DFT results

* Li(110) on CaO(001) (rock salt structure): r2SCAN+rVV10 interfacial distance 2.55 Å
* Mg<sub>3</sub>Sb<sub>2</sub>(10-11) with a ScAl<sub>3</sub>(100) overlayer: r2SCAN+rVV10 with HSE06 band edges (remark: this method failed a lab check: a barrier's change between two metals on one substrate) n-type barrier height -0.14 eV, p-type barrier height 0.66 eV
* Pm-3m LaCd(100) on P42/mnm FeGa3(001): r2SCAN+rVV10 shortest interfacial contact distance 2.84 Å, interfacial dipole shift -1.50 eV
* P-1 HfZrO4(101) [baddeleyite (-101)] on P42/ncm AuBr(001): r2SCAN+rVV10 work of separation per unit area 0.32 J/m2, shortest interfacial contact distance 2.96 Å, interfacial dipole shift 0.44 eV
* V<sub>2</sub>AlC(0001) deposited on LuIr<sub>2</sub>(111): r2SCAN+rVV10 work of separation per unit area 5.34 J/m2, shortest interfacial contact distance 2.39 Å, work function of the film minus that of the substrate -0.65 eV
* In<sub>0.25</sub>Ga<sub>0.75</sub>As<sub>0.75</sub>Sb<sub>0.25</sub>–ZnMgSe (Zn fraction 0.5) heterointerface, (110) orientation, at the in-plane lattice constant of InP: HSE06 with spin–orbit coupling (remark: this method failed a lab check: barrier for electrons) conduction band discontinuity ΔE<sub>c</sub> (positive if higher in the second layer) 0.542 eV
* NiBi<sub>2</sub> in contact with InAlAs<sub>2</sub>(110): r2SCAN with HSE06 band edges (remark: this method failed its lab check) n-type barrier height 0.68 eV, p-type barrier height 0.68 eV
* TaGe<sub>2</sub> in contact with BP(001): r2SCAN with HSE06 band edges (remark: this method failed a lab check: a barrier's change between two contacts on one III–V crystal; this method failed a lab check: a barrier's change between two nitrides or other such compounds on Si or Ge) n-type barrier height 1.28 eV, p-type barrier height 0.67 eV